r2SCAN meta-GGA run on tetragonal Ca4MgAg (space group P4/mmm) finished: computed energy gap = 0.00 eV
HSE06 hybrid DFT run on tetragonal Rb5RuO4 (space group P4/nmm) finished: computed energy gap = 0.07 eV
HSE06 hybrid DFT run on BaScPuO6 (space group P-31c) finished: computed energy gap = 3.13 eV
HSE06 hybrid DFT run on monoclinic K2HgNpO6 (space group C2/m) finished: computed energy gap = 0.43 eV
HSE06 hybrid DFT run on monoclinic Rb3Dy2HoS6 (space group C2/m) (remark: 4f levels left out) finished: computed energy gap = 3.19 eV
r2SCAN meta-GGA run on tetragonal LaMg2Pd2 (space group I4/mmm) finished: computed energy gap = 0.00 eV
r2SCAN+rVV10 run on orthorhombic strontium iodide (SrI2) (space group Pbca) finished: computed energy gap = 4.42 eV
HSE06 hybrid DFT run on monoclinic Sb2AsS2 (space group C2/m) finished: computed energy gap = 0.64 eV
HSE06 hybrid DFT run on trigonal Cs3ScV2O8 (space group P-3m1) finished: computed energy gap = 4.70 eV
r2SCAN meta-GGA run on CaPtSn (space group P-62m) finished: computed energy gap = 0.00 eV
HSE06 hybrid DFT run on monoclinic BiScS2 (space group C2/c) finished: computed energy gap = 0.00 eV
HSE06 hybrid DFT run on tetragonal BaSr2Eu2Cl10 (space group I4/mmm) finished: computed energy gap = 3.65 eV
HSE06 hybrid DFT run on triclinic MgV2O4 (space group P1) finished: computed energy gap = 2.56 eV
GW (G₀W₀@r2SCAN) run on RuPS (space group P21/c) finished: computed energy gap = 1.03 eV
HSE06 hybrid DFT run on monoclinic LiMgCl3 (space group C2/m) finished: computed energy gap = 7.01 eV
HSE06 hybrid DFT run on trigonal Ra2CaTe3 (space group P-3m1) finished: computed energy gap = 2.33 eV
HSE06 hybrid DFT run on rhombohedral BiInF6 (space group R-3) finished: computed energy gap = 5.74 eV
HSE06 hybrid DFT run on monoclinic CsSmP4O12 (space group P21/c) (remark: 4f levels left out) finished: computed energy gap = 7.59 eV
HSE06 hybrid DFT run on orthorhombic RaLa2Cr2TiO9 (space group Cmmm) finished: computed energy gap = 3.45 eV
r2SCAN+rVV10 run on Mg5(CO3)4(OH)2·4H2O (space group P21/c) finished: computed energy gap = 5.15 eV
HSE06 hybrid DFT run on monoclinic C13H18N2O5 (space group P21) finished: computed energy gap = 4.69 eV
HSE06 hybrid DFT run on tetragonal ScCo2RhC (space group P4/mmm) finished: computed energy gap = 0.00 eV
HSE06 hybrid DFT run on monoclinic Zn3Fe3(AsO4)4 (space group P21/c) finished: computed energy gap = 2.34 eV
HSE06 hybrid DFT run on triclinic Li4AlCr3O8 (space group P-1) finished: computed energy gap = 5.15 eV
r2SCAN meta-GGA run on SrLuIO6 (space group P-31c) finished: computed energy gap = 3.16 eV
HSE06 hybrid DFT run on monoclinic CsRbSiTe3 (space group C2/m) finished: computed energy gap = 1.67 eV
HSE06 hybrid DFT run on PbLa2Cl8 (space group C2/m) finished: computed energy gap = 4.56 eV
HSE06 hybrid DFT run on Bi2ZnVO6 (space group Cm) finished: computed energy gap = 2.53 eV
HSE06 hybrid DFT run on orthorhombic Cd4O3F (space group Pmn21) finished: computed energy gap = 0.00 eV
HSE06 hybrid DFT run on monoclinic NaRuOBr4 (space group C2/m) finished: computed energy gap = 0.00 eV
HSE06 hybrid DFT run on triclinic C34H28CoN4O10 (space group P-1) finished: computed energy gap = 2.23 eV
HSE06 hybrid DFT run on monoclinic BaFeN2 (space group C2/c) finished: computed energy gap = 0.61 eV